SrFeCmHfO6 (space group F-43m)
functional: r2SCAN+U shifted to the HSE06 gap
long-wavelength limit of the optical refractive index n∞: 2.12
electronic part of the relative permittivity (εel): 4.49
589 nm refractive index: 2.17
νd: 28
direct absorption onset at α = 1 μm⁻¹: 3.81 eV
calculated optical absorption onset relative to Eg: 0.08 eV